CdTe (F4̄3m), cleavage along the (111) plane, complementary Cd- and Te-terminated surfaces, initial interplanar distance 2.84 Å at the cleavage plane by PBEsol on rescaled r2SCAN geometries (remark: not checked against measurements; may be of another magnetic state) => peak traction (in rigid separation, estimated at r2SCAN's peak opening) 8.04 GPa
amorphous indium gallium zinc oxide with an atomic ratio of In:Ga:Zn = 3:1:1, In atom (bonded to 7 O; to 6 O without the defect; 3.44 Å from the defect) at interstitial H (charge -1; as H on metal; nearest metals Ga at 1.6 Å, Ga at 2.1 Å, Ga at 3.1 Å, In at 3.2 Å and In at 3.2 Å) by r2SCAN (remark: such values missed their lab check, which had only other elements; a learned potential made the glass; usually not the lowest form at this charge) => quadrupole coupling C_Q of ¹¹⁵In 217 MHz, field-gradient asymmetry η 0.57
an isolated pair of neutral Na and Sn atoms, lowest electronic state found by scalar-relativistic r2SCAN => energy of the next electron configuration found above the lowest (1.5 Å apart) 0.47 eV, energy of the next electron configuration found above the lowest (1.6 Å apart) 0.58 eV, energy of the next electron configuration found above the lowest (1.8 Å apart) 0.87 eV, energy of the next electron configuration found above the lowest (2.4 Å apart) 0.86 eV
a-InGaZnO₄ at a low density of 5.53 g/cm³, O atom (bonded to 1 In, 1 Ga and 1 Zn; 3.22 Å from the defect) at an O vacancy holding one H (charge +1; as H on metal; the missing O was bonded to 2 In and 1 Ga; nearest metals In at 2.1 Å, In at 2.2 Å, Ga at 2.9 Å, Zn at 3.8 Å and Zn at 4.1 Å) by r2SCAN (remark: not checked against measurements; a learned potential made the glass; without the cell's charged background, about 0.2 eV higher per unit of positive charge; with the core hole its sign may differ) => initial-state O 1s binding-energy shift (relative to its element's mean in the defect-free film) -0.17 eV, initial-state O 1s binding-energy shift (relative to the same atom without the defect) 0.01 eV